free-standing HfO2 slab (parent phase: polar orthorhombic Pca21, orientation: (011), cation layers: 8), ε_biaxial = -3%, bare slab, polar axis ∥ [001]; r²SCAN+rVV10 (remark: not checked against measurements; it may have no barrier to the lower form; only metastable; the k-mesh can miss a band edge); ionization energy I at the face with positive polarization charge 4.92 eV; ionization energy of the negative polar surface 6.45 eV; P+ surface electron affinity 3.04 eV; electron affinity (negative polarization face) 4.56 eV; theoretical energy gap (counting any surface states) 1.89 eV